Calculated properties

## amorphous SiO2 with 4.1 OH per nm², reaction O-H* + Si(nPr)Cl3 → O-Si(nPr)Cl2* + HCl (Si(nPr)Cl3 = trichloro(propyl)silane), 1.45 nm² cell
ωB97M-V//r²SCAN+rVV10 results
remark: not checked against measurements; one patch of a glass that a learned potential made; the slab has a lower form
ΔEr for forming the adsorbed products from the non-interacting reactants: -0.99 eV
ΔEr for non-interacting reactants going to non-interacting products: -0.56 eV
annealed-surface reaction energy, separated reactants to separated products: -0.71 eV
ΔE_des (gaseous product): 0.43 eV

## gas-phase reaction MoCl4(thf)2 → MoCl3(thf)2 + Cl, thf: tetrahydrofuran
PBE0-D3(BJ) results
bond dissociation enthalpy at 298 K: 290.7 kJ/mol
reaction entropy at 298 K and 1 bar: 158 J/(mol K)

## a-Al2O3 with 7.2 F/nm², HfCl4 adsorbed, 1.11 nm² slab cell, gas phase at 10 Pa
transition-state theory on rev-vdW-DF2//r²SCAN+rVV10 results
remark: not checked against measurements; includes a rearrangement of the surface; one patch of a glass that a learned potential made; the slab has a lower form
base-10 logarithm of the equilibrium fractional coverage of the intact adsorbate at 250 °C, without reactions: -3.9

## clean NiSi(010) (Pnma setting, b the shortest axis), Cl atom (bonded to Si of the surface) of reacted SiMe3Cl (split into C3H9Si (on Si) and Cl (on Si)), coverage = 0.89/nm2
PBEsol ΔSCF on r²SCAN+rVV10 geometries results
remark: not checked against measurements; the thin slab distorts; the surface is metastable, as it has a lower form; other products may be lower
core-level Cl 2p3/2 binding-energy shift (relative to Cl bonded to Si in gaseous SiMe3Cl, after adding the adsorbate-free surface's work function): -1.89 eV

## interstitial H in amorphous InGaZnO4 (cooled at 3 K/ps), 168-atom sample no. 1
HSE06 hybrid DFT results
remark: a learned potential made the glass; the activation energy is too high, to judge by measurements; corrected for the glass's own relaxation
Em (long-range, from the deepest site), q = +1: 1.48 eV

## fluorinated anatase TiO2(001), with 4.7 terminal F per nm², etch step HF(g) → F (on 1 Ti) + H (on 1 O) (HF splitting its H-F bond, starting over Ti and O), 1.28 nm² cell
RPBE//r²SCAN+rVV10 results
remark: not checked against measurements
reaction barrier with respect to the adsorbed reactant: 0.29 eV
ETS − E_separated reactants: 0.38 eV
Ea,rev: 0.45 eV
overall activation energy, taken as the largest climb from any state to a later one: 0.38 eV

## amorphous Ga-Zn mixed oxide with a molar Ga-to-Zn ratio of 2:1, Ga atom (bonded to 4 O; 3.98 Å from the defect) at an O vacancy (charge 0; the missing O was bonded to 3 Ga; nearest metals Ga at 1.6 Å, Ga at 1.7 Å, Ga at 2.4 Å, Ga at 2.8 Å and Zn at 3.1 Å)
HSE06 on r²SCAN geometries results
remark: such values missed their lab check; a learned potential made the glass; includes a lasting rearrangement of the glass
gallium-71 quadrupolar coupling C_Q: 22.9 MHz

## fluorinated (111) surface of cubic bixbyite Y2O3 with 9.3 F atoms per nm², surface O atom (bonded to 4 Y; 1.9 Å below the surface's top heavy atom; one of 14 alike)
PBEsol ΔSCF on r²SCAN+rVV10 geometries results
remark: its lab check passed, but had no case like this; one of several forms of this termination
O 1s CEBE (vs. vacuum, calibrated to one measured line): 534.39 eV
O 1s relative binding energy (substrate line set to zero): 0.25 eV

## diamond cubic elemental silicon [Fd-3m], iron–aluminum defect pair (Fe(i)–Al(Si)), charge 0, spin 3/2, about Cs symmetry, nucleus: Al with 4 Si at 2.38 to 2.49 Å and 1 Fe at 2.46 Å, part of the defect, 2.46 Å from the atom with the most spin
PBEsol on HSE06 geometries results
remark: the isotropic part lacks core polarization
isotropic ²⁷Al HFCC: -4.91 MHz
²⁷Al dipolar hyperfine coupling b (A∥ = a_iso + 2b): -1.66 MHz

## surface-bound SiClI on PtSi (011) in the b < a < c axis setting, Si-terminated
optB88-vdW//rev-vdW-DF2 results
remark: the same calculation in rev-vdW-DF2 missed its lab check
formation energy ΔEf with respect to gaseous HCl, SiH4, HI and H2: -2.39 eV

## gaseous SiF2Br2, name: dibromodifluorosilane
binary-encounter-Bethe (BEB) theory on Hartree-Fock orbitals with an ωB97M-V threshold results
remark: not checked against measurements
kiz (Maxwellian, Te = 2 eV): 1.5e-16 m³/s
kiz (Maxwellian, Te = 3 eV): 1.6e-15 m³/s
kiz (Maxwellian, Te = 5 eV): 1.2e-14 m³/s
kiz (Maxwellian, Te = 10 eV): 6.9e-14 m³/s

## amorphous Si3N4 with 4.3 NH2 and 4.3 NH per nm², C atom (bonded to 3 H and Al; one of 2 alike) of intact adsorbed AlMe2Cl, coverage 0.86 per nm²
r²SCAN+rVV10 results
remark: one small patch, and a learned potential made the glass; the surface is metastable, as it has a lower form
smallest bond length d(C–H): 1.09 Å
maximum C–H bond length: 1.10 Å
interatomic distance between bonded C and Al atoms: 1.96 Å
height z (z = 0 at the top heavy atom of the adsorbate-free surface): 1.9 Å